Computed values

Ti<sub>2</sub>MoRh [P4/mmm]; r²SCAN; mean Ti Bader volume: 9.9 Å^3; mean Mo Bader volume: 19.6 Å^3; mean Rh Bader volume: 20.9 Å^3
C<sub>12</sub>H<sub>8</sub>Cl<sub>5</sub>NO [P-1]; r²SCAN+rVV10 shifted to the HSE06 gap; direct absorption onset at α = 1 μm⁻¹: 4.31 eV; calculated absorption onset relative to the band gap: 0.14 eV; direct absorption onset at α = 10 μm⁻¹: 4.46 eV; α at 589 nm (direct transitions only): 0.00 per μm; theoretical maximum power conversion efficiency of a 0.5 μm thick solar cell from direct absorption: 0.0 %
C<sub>14</sub>H<sub>14</sub>Br<sub>2</sub>N<sub>4</sub>Pb [P2/c]; r²SCAN+rVV10; electron band mass: 21.00 m_e
Cu2Zn(PO4)(OH)3·2H2O [P21/c]; r²SCAN+U; E<sub>form</sub>: -1.38 eV/atom
ZrCr5P3 [P21/m]; r²SCAN; Re ε<sub>r</sub> at 633 nm wavelength: 2.6; Im(ε) at 633 nm: 25
Ni<sub>6</sub>BP<sub>2</sub> [P-62m]; r²SCAN; unscreened Drude plasma frequency ħω_p: 3.81 eV; minimum unscreened plasma energy over polarizations: 3.14 eV; lowest plasmon energy: 22.53 eV; solar energy absorption of an opaque layer: 45 %; visible transmittance T<sub>vis</sub> at a film thickness of 10 nm: 19 %; bandwidth of hyperbolic dispersion: 0.00 eV
CaAg<sub>2</sub>MgCl<sub>6</sub> [R3]; r²SCAN; E<sub>form</sub>: -1.71 eV/atom
Cu<sub>3</sub>MgFe<sub>4</sub>O<sub>12</sub> [Im-3]; r²SCAN+U; minimum copper–oxygen bond distance d<sub>min</sub>: 1.86 Å; minimum iron–oxygen bond distance d<sub>min</sub>: 1.97 Å; minimum magnesium–oxygen bond distance d<sub>min</sub>: 2.57 Å